At the DFT (PBE) level, orthorhombic tridymite (SiO2) in C222_1, no. 20 (remark: doubtful) shows a directionally averaged hole effective mass (harmonic mean) of 2.392 m_e.
At the DFT (PBEsol) level, Al2CS in P3m1, no. 156 shows a directionally averaged hole effective mass (harmonic mean) of 0.525 m_e, a Hill-averaged shear modulus GH of 59.12 GPa, an aggregate Young's modulus Y (VRH) of 147.3 GPa, an elastic stiffness coefficient c11 of 221.8 GPa and an elastic stiffness coefficient c12 of 69.77 GPa.